First-principles data

Within r2SCAN+rVV10, a sheet of TiBr3 [R-3] (1 layer) (remark: doubtful: the cells may be in different spin or electronic states, so their differences needn't come from the stated change) is found to have an electron affinity of 5.0 eV. A (100) slab of Cd₂Hg₃SeTe₄ [#44] (4.6 Å thick film) was studied in LAK, where its ionization potential equals 5.3 eV. Within PET-OMat-S (machine-learned potential), a neutral lithium-on-arsenic antisite defect in LiMnAs [#129] (supercell size: 24 atoms, reference: pure elements) is found to have a formation energy of 3.3 eV. Within PBE+D3(BJ), the (11-20) surface of Na3Cl2Br [P-6m2] (6.0 Å film) is found to have an electron affinity of 2.2 eV. A neutral actinium-site vacancy in actinium dihydride (AcH₂) [#225] (48-atom supercell) was studied in DFT-r2SCAN, where its density of states within about 0.4 eV of the Fermi level equals 0.270 states/eV per atom. Within LAK, a two-dimensional (2D) nanosheet of WMoO₆ [#38] (2-layer slab) (remark: doubtful) is found to have a work function of 7.9 eV. Ge2SnN4 [Pm] was studied in PET-OMAD-S (machine-learned potential), where its shear modulus (Hill average) equals 35.41 GPa, its Young's modulus (Hill average) equals 95.25 GPa and its highest zone-centre vibration of the computed cell equals 861.4 cm⁻¹. Within DFT-PBE, a (110) slab of PbSnTe₂ [#123] (13.0 Å thick film) is found to have an electron affinity of 3.5 eV.